First-principles data

| crystal | space group | functional | result |
|---|---|---|---|
| Ca4SnTe5 | P4/nmm | HSE06 | theoretical direct gap E_g^dir 0.92 eV; theoretical band gap with SOC 0.77 eV |
| rhombohedral LiCuSn2Te3 | R3m | HSE06 | theoretical direct gap E_g^dir 0.70 eV; density 5.98 g/cm³ |